Computed values

monolayer TaOFCl of NbOI2 type, F-top and Cl-bottom, zero polar displacement, variable-cell relaxed by DFT (r2SCAN) (remark: not checked against measurements; it has no polar well) -> E_tot − E_tot(polar) -0.03 meV per 8-atom cell
NbOI2-type TaOBrI monolayer, Br/I bridge-ordered, metals dimerized across Br, paraelectric phase, on the ferroelectric lattice by DFT (LDA) (remark: not checked against measurements; it has no polar well) -> E_tot − E_tot(polar) 0.0 meV per 8-atom cell
an NbOI2-type monolayer of NbOBr2, at +2% strain along the metal-oxygen chain axis with the other axis held, in a form with the cell's two metals shifted opposite ways, on the polar form's lattice by DFT (r2SCAN) (remark: not checked against measurements) -> E_tot − E_tot(polar) 17.33 meV per 8-atom cell
NbOI2-type NbOClI monolayer, Cl/I bridge-ordered, metals dimerized across Cl, antipolar arrangement with alternate cell rows inverted, constrained to the polar-phase lattice by DFT (PBEsol) (remark: not checked against measurements) -> E_tot − E_tot(polar) -0.1 meV per 8-atom cell
single-layer TiOI2 with the NbOI2-type structure, in a form with the cell's two metals shifted opposite ways, on the polar form's lattice by DFT (r2SCAN) (remark: not checked against measurements) -> E_tot − E_tot(polar) 4.31 meV per 8-atom cell
single-layer TiOBr2 with the NbOI2-type structure, second-lowest form kept from a search in a 1×2 cell, on the polar form's lattice, space group Pmm2 by r2SCAN+rVV10 (remark: not checked against measurements; only roughly relaxed, and may have returned to the polar or another known form) -> E_tot − E_tot(polar) 1 meV per 8-atom cell, magnitude of the electrostatic potential drop across it 0.00 V, thickness between the outermost atomic planes 3.64 Å
single-layer HfOI2 with the NbOI2-type structure, zero polar displacement, variable-cell relaxed by DFT (r2SCAN) (remark: not checked against measurements; it has no polar well) -> E_tot − E_tot(polar) 0.0 meV per 8-atom cell